At the rev-vdW-DF2 level, the reaction MoH2Cp2* → MoH2(Cp)* + (Cp)* on Mo(111) (remark: this method missed its lab check; an adsorbate's ring lies on the surface, and has nearly left its metal; the barrier may be far too high, as the path may not begin at the reactant's lowest pose; it probably has a faster way to split; no saddle, as the path falls straight to the products) shows a barrier along the proposed path, relative to the adsorbed reactant of 1.34 eV.
At the rev-vdW-DF2 level, the reaction Al(CH3)2Br* → Al(CH3)Br* + CH3* on Al-terminated D023-ZrAl3(110) (remark: this method missed its lab check; no saddle, as the path falls straight to the products; the top lies below the separated reactants or products) shows a barrier along the proposed path, relative to the adsorbed reactant of -0.04 eV and a maximum energy along the proposed reaction path, relative to the gas-phase reactant of -1.56 eV.
At the optB88-vdW//rev-vdW-DF2 level, Si2H6(ads) → SiH3SiH2(ads) + H(ads) on Mo3Si(110) (Si termination, Cl precoverage 8.9 nm⁻²) (1.35 nm² cell) (remark: the same calculation in rev-vdW-DF2 missed its lab check on clean surfaces' barriers; an adsorbed state may be short-lived; the layer rearranges into a higher form than its reference, and a lower one may exist; no saddle, and the path may rise further) shows a barrier along the proposed path, relative to the adsorbed reactant of 1.24 eV.
At the RPBE//rev-vdW-DF2 level, the reaction Al(CH3CH(CH2)CH3)(MeCp)* → Al(CH3CH(CH2)CH3)* + (MeCp)* on Al/Sc-terminated Al3Sc(111) (remark: no saddle, as the path falls straight to the products) shows a barrier along the proposed path, relative to the adsorbed reactant of 0.21 eV.
According to RPBE//rev-vdW-DF2, the reaction Si3H8* → SiH3SiH2SiH2* + H* on Si-terminated NbSi2(10-12) precovered with 6.5 Br per nm² (1.53 nm² cell) (remark: the surface itself rearranges; an adsorbed state may be short-lived; the layer rearranges into a higher form than its reference, and a lower one may exist; the barrier may be far too high, as the top wasn't joined to the reactant; getting through the layer probably has a higher barrier; no saddle, as the path falls straight to the products; the reactant is unbound in this method, so this means little) has a barrier along the proposed path, relative to the adsorbed reactant of 1.05 eV.
According to r2SCAN+rVV10//rev-vdW-DF2, Co(CO)3(NO)* → Co(CO)2(NO)* + CO* on the (100) face of CoSi, Co/Si-terminated, with 12.8 H nm⁻² preadsorbed (1.17 nm² cell) (remark: the same calculation in rev-vdW-DF2 missed its lab check on clean surfaces' barriers; the layer rearranges into a higher form than its reference, and a lower one may exist; an adsorbed state may be short-lived; it may split as it lands; the barrier may be far too high, as the top wasn't joined to the reactant; no saddle, as the path falls straight to the products; the slab's lower magnetic state isn't used) has a barrier along the proposed path, relative to the adsorbed reactant of 0.24 eV.
At the optB88-vdW//rev-vdW-DF2 level, the reaction Cu(iPr-amd)* → Cu* + iPr-amd* on Al-terminated θ-CuAl2(001) precovered with 16.4 H per nm² (1.83 nm² cell, iPr-amd: N,N'-diisopropylacetamidinate) (remark: the same calculation in rev-vdW-DF2 missed its lab check on clean surfaces' barriers; the surface itself rearranges; the layer rearranges into a higher form than its reference, and a lower one may exist; may include a further rebuilding of the surface; the barrier may be far too high, as the top wasn't joined to the reactant; no saddle, as the path falls straight to the products) shows a barrier along the proposed path, relative to the adsorbed reactant of 1.73 eV.
At the RPBE//rev-vdW-DF2 level, Zn(Me-amd)(C2H5)(ads) → Zn(C2H5)(ads) + Me-amd(ads) on Ni(111) (Me-amd: N,N'-dimethylacetamidinate) (remark: no saddle was found on the path) shows a barrier along the proposed path, relative to the adsorbed reactant of 0.00 eV and a maximum energy along the proposed reaction path, relative to the gas-phase reactant of -0.13 eV.